Calculated properties

DFT (PBEsol) gives tetragonal MgRbCsSe2 [No. 119] an enthalpy of formation of -0.82 eV atom⁻¹.

PET-OMat-S (machine-learned potential) gives hexagonal Cd3Ni2Zr [No. 191] an enthalpy of formation of 0.09 eV atom⁻¹.

vdW-DF gives monoclinic La3Cs3TeS5 [No. 8] (remark: doubtful: it includes the strain energy of another functional's geometry) an enthalpy of formation of -2.09 eV atom⁻¹.

N12 predicts that rhombohedral Al2GaScO6 [No. 160] (remark: doubtful: it includes the strain energy of another functional's geometry) has an enthalpy of formation of -2.75 eV atom⁻¹.